Simulation summary

At the r2SCAN shifted to the HSE06 gap level, Na2FeS2 (Ibam) shows a refractive index along the a axis at 589 nm of 2.20, a RI at 589 nm (along b) of 2.12 and a n_c(589 nm) of 2.94.
At the r2SCAN+U shifted to the HSE06 gap level, UNb3O10 (No. 70) shows a refractive index along the a axis at 589 nm of 2.29, a RI at 589 nm (along b) of 2.28 and a n_c(589 nm) of 2.36.
According to r2SCAN+rVV10 shifted to the HSE06 gap, Cs3La2US6 (No. 12) has a principal refractive index at 589 nm (4° from a) of 1.99, a RI at 589 nm (along b) of 2.08 and a n(589 nm) nearly ⊥ ab of 2.17.
According to r2SCAN+rVV10 shifted to the HSE06 gap, Cs4U(SCN)8 (No. 85) has an index of refraction at 589 nm for light polarized perpendicular to the c-axis of 1.79 and a n_c(589 nm) of 1.82.
At the r2SCAN shifted to the HSE06 gap level, columbite-type zinc metavanadate shows a refractive index along the a axis at 589 nm of 2.83, a RI at 589 nm (along b) of 2.56 and a n_c(589 nm) of 2.76.
At the r2SCAN+rVV10 shifted to the HSE06 gap level, IrHBr4 (No. 15) shows a RI at 589 nm (along b) of 2.11, a principal refractive index at 589 nm (28° from a) of 2.19 and a principal refractive index at 589 nm (axis inclined 33° to c) of 2.32.
According to r2SCAN shifted to the HSE06 gap, potassium chlorosulfate (KSO3Cl) (No. 164) has an index of refraction at 589 nm for light polarized perpendicular to the c-axis of 1.53 and a n_c(589 nm) of 1.63.
According to r2SCAN shifted to the HSE06 gap, MgSeO4 (Cmce) has a refractive index along the a axis at 589 nm of 1.71, a RI at 589 nm (along b) of 1.74 and a n_c(589 nm) of 1.82.